Simulation summary

Crystal, Symmetry, Functional, Result
orthorhombic Li₃CrF₆, -, r2SCAN+U, spontaneous polarization 0.0 μC/cm2; upper limit of the energy barrier to polarisation reversal 13.1 meV/atom; upper bound to the double-well depth of the polar distortion 13.1 meV/atom; energy of the nonpolar reference structure relative to the polar phase 13.1 meV/atom
ScIn2AlO6, R3, DFT (r2SCAN), spontaneous polarization 83.8 μC/cm2; upper limit of the energy barrier to polarisation reversal 90.0 meV/atom; upper bound to the double-well depth of the polar distortion 54.2 meV/atom; upper limit of the intrinsic coercive field 51.3 MV/cm; energy of the nonpolar reference structure relative to the polar phase 54.2 meV/atom
Ba₅OS₄, "I4, no. 79", r2SCAN+rVV10, spontaneous polarization 9.0 μC/cm2; upper limit of the energy barrier to polarisation reversal 9.3 meV/atom; upper bound to the double-well depth of the polar distortion 9.3 meV/atom; upper limit of the intrinsic coercive field 8.4 MV/cm; energy of the nonpolar reference structure relative to the polar phase 9.3 meV/atom
Mg₂GaNbN₄, "Pmn2₁, no. 31", DFT (r2SCAN), spontaneous polarization 115 μC/cm2; upper limit of the energy barrier to polarisation reversal 54.8 meV/atom; upper bound to the double-well depth of the polar distortion 54.8 meV/atom; upper limit of the intrinsic coercive field 15.9 MV/cm; energy of the nonpolar reference structure relative to the polar phase 54.8 meV/atom
Ba₂LaInO₅, "Cmc2₁, no. 36", DFT (r2SCAN), spontaneous polarization 41.1 μC/cm2; upper limit of the energy barrier to polarisation reversal 70.8 meV/atom; upper bound to the double-well depth of the polar distortion 70.8 meV/atom; upper limit of the intrinsic coercive field 27.2 MV/cm; energy of the nonpolar reference structure relative to the polar phase 70.8 meV/atom
Ti4Ge(PO4)6, R3, r2SCAN+U, spontaneous polarization 18.2 μC/cm2; upper limit of the energy barrier to polarisation reversal 14.5 meV/atom; upper bound to the double-well depth of the polar distortion 14.5 meV/atom; upper limit of the intrinsic coercive field 15.3 MV/cm; energy of the nonpolar reference structure relative to the polar phase 14.5 meV/atom
cation-ordered wurtzite Zn₃WN₄, -, DFT (r2SCAN), spontaneous polarization 131 μC/cm2; upper limit of the energy barrier to polarisation reversal 220 meV/atom; upper bound to the double-well depth of the polar distortion 220 meV/atom; upper limit of the intrinsic coercive field 39.6 MV/cm; energy of the nonpolar reference structure relative to the polar phase 220 meV/atom
Mg₂TaVO₆, "R3, no. 146", r2SCAN+U, spontaneous polarization 75.7 μC/cm2; upper limit of the energy barrier to polarisation reversal 63.7 meV/atom